compound, space group, system, theory, remark, result
MgO, P63mc, at T = 600 K, r2SCAN, -, lattice thermal conductivity (a) 42 W/(m K); lattice thermal conductivity (b) 42 W/(m K); lattice thermal conductivity (c) 35 W/(m K)
3R-MoSeS, R3m, -, r2SCAN+rVV10, -, rms displacement along one axis at 298 K (Mo) 0.067 Å; rms displacement along one axis at 298 K (Se) 0.076 Å; rms displacement along one axis at 298 K (S) 0.077 Å
MnSb2S4, Pnma, -, r2SCAN and PBEsol+U, -, strongest infrared line 109 cm-1; strongest infrared line's intensity 1111 km/mol; total infrared intensity 4039 km/mol; highest polar longitudinal frequency 352 cm-1
ScNaAs2O7, C2, -, r2SCAN, -, mean phonon frequency (Na) 180 cm-1; mean phonon frequency (Sc) 285 cm-1; mean phonon frequency (As) 330 cm-1; mean phonon frequency (O) 461 cm-1
AlHf3N, Cmcm, -, PBEsol+SOC, -, superconducting gap 0.017 meV; London penetration depth 60 nm; coherence length 3800 nm; Sommerfeld coefficient with phonon enhancement 7.9 mJ/(K² mol of formula units); states of both spins at Fermi level 0.50 per eV per atom; plasma energy 3.8 eV
NiAs-type ScTe, -, -, r2SCAN, -, plasma energy (a) 2.6 eV; plasma energy (c) 3.9 eV
MoGa2InO6, C2/c, -, r2SCAN+U, -, rms displacement along one axis at 0 K (In) 0.033 Å; rms displacement along one axis at 0 K (Ga) 0.036 Å; rms displacement along one axis at 0 K (Mo) 0.032 Å; rms displacement along one axis at 0 K (O) 0.054 Å
ZrSrSi2O7, P21/c, -, r2SCAN, -, rms displacement along one axis at 0 K (Sr) 0.043 Å; rms displacement along one axis at 0 K (Zr) 0.033 Å; rms displacement along one axis at 0 K (Si) 0.041 Å; rms displacement along one axis at 0 K (O) 0.058 Å
HgGeS, P3m1, electrons, HSE06+SOC, -, Seebeck coefficient at 900 K (doping 1e+18 per cm³) -461 μV/K; Seebeck coefficient at 900 K (doping 1e+19 per cm³) -370 μV/K; Seebeck coefficient at 900 K (doping 1e+20 per cm³) -185 μV/K; Seebeck coefficient at 900 K (doping 1e+21 per cm³) -69 μV/K
ZnSiTeO6, P-31c, -, r2SCAN, -, rms displacement along one axis at 298 K (Zn) 0.083 Å; rms displacement along one axis at 298 K (Si) 0.059 Å; rms displacement along one axis at 298 K (Te) 0.054 Å; rms displacement along one axis at 298 K (O) 0.068 Å
C6H6CdINO3, P-1, holes, r2SCAN+SOC, "The holes are so heavy that they may hop rather than move in bands, which the calculation assumes", highest power factor over relaxation time (300 K) 2.4 ×10¹⁰ W/(m K² s); highest power factor over relaxation time (600 K) 1.8 ×10¹⁰ W/(m K² s); highest power factor over relaxation time (900 K) 1.7 ×10¹⁰ W/(m K² s)
ZnScCrO4, Imma, at 300 K, r2SCAN+U, -, frequency below which heat is carried in 100 nm grains (50%) 107 cm-1; frequency below which heat is carried in 100 nm grains (90%) 248 cm-1
double perovskite Ca3TeO6, -, -, r2SCAN, -, percent change of axes for 1 percent of volume (a) 0.34; percent change of axes for 1 percent of volume (b) 0.28; percent change of axes for 1 percent of volume (c) 0.39
Ti2O9P2, P-1, -, r2SCAN, -, nearest neighbours (P–O) 1.51 Å; nearest neighbours (Ti–O) 1.71 Å
orthorhombic NiSe2, -, -, r2SCAN, without LO-TO splitting, top optical phonon 263 cm-1
Cu3TaTeS3, R3m, -, r2SCAN, signs depend on the cell's orientation, electrons' part of the Pockels coefficient (r33) -1.19 pm/V; electrons' part of the Pockels coefficient (r13) 1.17 pm/V; electrons' part of the Pockels coefficient (r51) 1.14 pm/V; electrons' part of the Pockels coefficient (r22) 0.12 pm/V
Cd2Ru(CN)6, P-31m, -, r2SCAN, -, mean phonon frequency (Cd) 108 cm-1; mean phonon frequency (Ru) 239 cm-1; mean phonon frequency (C) 729 cm-1; mean phonon frequency (N) 549 cm-1
CdVO3, Pnma, at 300 K, r2SCAN+U, -, median speed (heat carriers along the worst direction) 1.6 km/s; median lifetime (heat carriers along the worst direction) 10 ps
Sr4Zr3TiO12, P-1, -, r2SCAN, -, strongest infrared line 174 cm-1; strongest infrared line's intensity 3812 km/mol; total infrared intensity 29046 km/mol; highest polar longitudinal frequency 732 cm-1
Na5CuO2S, P4/mmm, electrons, r2SCAN+SOC, -, Seebeck coefficient at 600 K (doping 1e+18 per cm³) -542 μV/K; Seebeck coefficient at 600 K (doping 1e+19 per cm³) -346 μV/K; Seebeck coefficient at 600 K (doping 1e+20 per cm³) -174 μV/K; Seebeck coefficient at 600 K (doping 1e+21 per cm³) -95 μV/K
CuYCaS3, Cmcm, electrons, r2SCAN+SOC, -, Seebeck coefficient at 600 K (doping 1e+18 per cm³) -568 μV/K; Seebeck coefficient at 600 K (doping 1e+19 per cm³) -370 μV/K; Seebeck coefficient at 600 K (doping 1e+20 per cm³) -182 μV/K; Seebeck coefficient at 600 K (doping 1e+21 per cm³) -53 μV/K
Cd2CaP2, P-3m1, -, r2SCAN, -, highest polar longitudinal frequency 309 cm-1
Cu2FeF6, P21/c, at 300 K, r2SCAN+U, -, lattice thermal conductivity (a) 2.6 W/(m K); lattice thermal conductivity (b) 2.2 W/(m K); lattice thermal conductivity (c) 4.0 W/(m K)
Pt3Rh3B2, Cmcm, "Pt 4f core level, reference: platinum, in space group 225", r2SCAN, -, binding energy from the Fermi level 71.65 eV; binding energy shift 0.58 eV; initial state part of the shift 0.21 eV; screening part of the shift 0.37 eV